{"formula": "Ba2 O3 Zn1", "sg": "C2/c", "case": "Na at an interstitial site", "xc": "the study of a defect (r2SCAN, against HSE06's band edges)", "defect formation energy E_f (E_F at midgap, most favorable chemical potentials) [eV]": 1.27, "energy to form the interstitial from its elemental reservoir at a mid-gap Fermi level [eV]": 1.02}
{"formula": "Ag1 Pt7", "sg": "Fm-3m", "xc": "DFT (r2SCAN)", "average volume per atom [Å³/atom]": 15}